DFT results

We ran SevenNet-l3i5 (machine-learned potential) on Sc₅Hf₃As₈ (space group #166) and found that its G_VRH is 42.09 GPa, its VRH Young's modulus is 109.7 GPa, its C11 is 147.3 GPa, its C12 is 63.08 GPa, its C13 is 67.77 GPa and its C33 is 140.7 GPa.